{"compound": "HN(CH3)2 adsorbate on the Al/Rh-terminated RhAl(110) facet", "method": "optB88-vdW//rev-vdW-DF2", "remark": "the same calculation in rev-vdW-DF2 missed its lab check on binding energies", "harmonic Gibbs free energy of adsorption at 10 Pa and 200 °C [eV]": 0.11, "harmonic Gibbs free energy of adsorption at 10 Pa and 300 °C [eV]": 0.36, "harmonic Gibbs free energy of adsorption at 10 Pa and 400 °C [eV]": 0.61}
{"compound": "free-standing SnO2(101) thin film (rutile, P42/mnm, 6 cation layers)", "system": "3 HF adsorbed on each surface per 27 Å² cell", "method": "one-shot HSE06 on r2SCAN+rVV10 orbitals and geometries", "remark": "this method missed its lab check; some molecules are loosely bound and turn easily; sensitive to the arrangement of H; the k-mesh can miss a band edge", "ionisation energy I from bulk E_v (mean of top and bottom faces) [eV]": 9.72}
{"compound": "beta-Si3N4", "system": "Si interstitial, charge +3, Cs symmetry, local vibrational mode: the 2nd highest of 2 found about its light atoms, mostly of atoms other than the defect's Si, in a phonon gap", "method": "PBEsol at r2SCAN's lattice", "remark": "its lab check passed, but had no case like this; further local modes may be missing; may lie within the host's longitudinal optical band", "harmonic frequency [1/cm]": 751}
{"compound": "AlN glass", "system": "one Kr atom, single-cell bottleneck, center-to-nearest-atom distance 1.99 Å in the pristine glass, closest approach 2.35 Å between Kr and Al", "method": "transition-state theory on r2SCAN+rVV10", "remark": "not checked against measurements; a learned potential made the glass; bonds of the glass change; a lower path may be missing; uncertain by an order of magnitude or more; a real film may be far more permeable", "common logarithm of that cell's permeation coefficient in mol/(m s Pa) for a dilute gas at 25 °C": -160.0, "common logarithm of that cell's permeation coefficient in mol/(m s Pa) for a dilute gas at 200 °C": -106.3, "common logarithm of that cell's permeation coefficient in mol/(m s Pa) for a dilute gas at 400 °C": -79.1}
{"compound": "perovskite phase of BaSnO3", "system": "pseudomorphic (001) layer, equibiaxial strain +1%, crystal symmetry P4/mmm, pseudocubic axis convention a ≤ b", "method": "r2SCAN+rVV10", "remark": "not checked against measurements", "unit cell parameter a [angstrom]": 4.162, "b-axis lattice constant [angstrom]": 4.162, "c lattice parameter [angstrom]": 4.097, "V/f.u. [Å3]": 70.97, "average cation–anion–cation bond angle between linked octahedra [°]": 180.0}
{"compound": "polar orthorhombic (Pca21) Hf0.5Zr0.5O2 with Ba on 3.12% of the cation sites and compensating vacancies on 1.56% of the O sites", "system": "(111) film at -2% biaxial strain, one quasi-random Zr16Hf15BaO63 cell, single domain, axis 1 the long one and 3 along the polarization as counted from fluorite", "method": "LDA", "remark": "not checked against measurements", "elastic stiffness constant C11 [GPa]": 428, "elastic stiffness constant C22 [GPa]": 374, "elastic stiffness constant C33 [GPa]": 348, "elastic stiffness constant C23 [GPa]": 123, "elastic stiffness constant C13 [GPa]": 141, "elastic stiffness constant C12 [GPa]": 179}
{"compound": "Si0.5Ge0.5(100), with OH on each dimer's Si and H on its Ge, on alternate sides of the row, after replacing 3.3 OH per nm² by Cl", "system": "reaction OH(surface) + HCl(g) → Cl(surface) + H2O(g), 1.23 nm² cell", "method": "RPBE//r2SCAN+rVV10", "remark": "r2SCAN+rVV10 missed its lab check on metals; one random arrangement of the alloy", "average reaction energy from zero to this coverage [eV]": -0.24, "average ΔE of reaction over the coverage range from 2.4 per nm² to the present coverage [eV]": -0.22}
{"compound": "gaseous AlCl3(NCMe)", "system": "name: (acetonitrile)trichloroaluminium", "method": "r2SCAN-D4//ωB97X-D3(BJ)", "remark": "not checked against measurements", "vertical ionization energy [eV]": 9.81, "AIE [eV]": 9.60, "EA_v [eV]": 0.19, "EA_ad [eV]": 1.39, "anion VDE [eV]": 2.98}